Calculated properties

Task: estimate the scalar-relativistic MP2 result for a two-atom system of uncharged Nb and Cs in free space (lowest electronic state found, relative to the separated-atom limit) (remark: not checked against measurements; less sure, as one determinant describes the pair poorly).
Answer: pair potential V(r) at r = 2 Å 4.881 eV, pair potential V(r) at r = 2.2 Å 1.881 eV, pair potential V(r) at r = 2.4 Å 0.334 eV and pair potential V(r) at r = 2.8 Å -0.546 eV

Q: What does scalar-relativistic r²SCAN give for a two-atom system of uncharged Al and Sb in free space (lowest electronic state found, relative to the separated-atom limit) (remark: not checked against measurements)?
A: The pair potential V(r) at r = 0.6 Å is 735.6 eV, the pair potential V(r) at r = 0.7 Å is 456.0 eV, the pair potential V(r) at r = 0.8 Å is 280.1 eV, the pair potential V(r) at r = 0.9 Å is 172.8 eV, the pair potential V(r) at r = 1 Å is 109.3 eV and the pair potential V(r) at r = 1.1 Å is 71.18 eV.

Task: estimate the scalar-relativistic LDA result for an isolated pair of neutral F and Hg atoms (lowest electronic state found, relative to the separate atoms) (remark: not checked against measurements).
Answer: pair potential V(r) at r = 0.6 Å 605.9 eV, pair potential V(r) at r = 0.7 Å 349.9 eV, pair potential V(r) at r = 0.8 Å 209.7 eV, pair potential V(r) at r = 0.9 Å 128.2 eV, pair potential V(r) at r = 1 Å 78.89 eV and pair potential V(r) at r = 1.1 Å 48.01 eV

Q: What does scalar-relativistic CCSD(T) give for a two-atom system of uncharged As and Tl in free space (lowest electronic state found, relative to the separated-atom limit) (remark: not checked against measurements; lacks spin-orbit coupling, which matters here)?
A: The pair potential V(r) at r = 1.8 Å is 5.134 eV, the pair potential V(r) at r = 2 Å is 1.326 eV, the pair potential V(r) at r = 2.2 Å is -0.335 eV and the pair potential V(r) at r = 2.4 Å is -1.081 eV.

Task: estimate the scalar-relativistic LDA result for a two-atom system of uncharged Cl and Mn in free space (lowest electronic state found, relative to the separated-atom limit) (remark: not checked against measurements).
Answer: pair potential V(r) at r = 0.2 Å 8125.9 eV, pair potential V(r) at r = 0.25 Å 5142.4 eV, pair potential V(r) at r = 0.3 Å 3364.3 eV, pair potential V(r) at r = 0.35 Å 2286.0 eV, pair potential V(r) at r = 0.4 Å 1596.3 eV and pair potential V(r) at r = 0.45 Å 1142.7 eV

Task: estimate the scalar-relativistic PBE0 result for a two-atom system of uncharged Na and Ba in free space (lowest electronic state found, relative to the separated-atom limit) (remark: not checked against measurements).
Answer: pair potential V(r) at r = 3 Å 0.222 eV, pair potential V(r) at r = 3.25 Å -0.108 eV and pair potential V(r) at r = 3.5 Å -0.285 eV

Task: estimate the scalar-relativistic ωB97M-V result for a two-atom system of uncharged Ca and Ir in free space (lowest electronic state found, relative to the separated-atom limit) (remark: not checked against measurements).
Answer: pair potential V(r) at r = 0.7 Å 658.4 eV, pair potential V(r) at r = 0.8 Å 384.3 eV and pair potential V(r) at r = 0.9 Å 228.6 eV

Task: estimate the scalar-relativistic MP2 result for a two-atom system of uncharged Cu and Xe in free space (lowest electronic state found, relative to the separated-atom limit) (remark: not checked against measurements).
Answer: pair potential V(r) at r = 1.3 Å 42.65 eV, pair potential V(r) at r = 1.4 Å 27.68 eV, pair potential V(r) at r = 1.5 Å 17.89 eV, pair potential V(r) at r = 1.6 Å 11.45 eV, pair potential V(r) at r = 1.8 Å 4.494 eV and pair potential V(r) at r = 2 Å 1.662 eV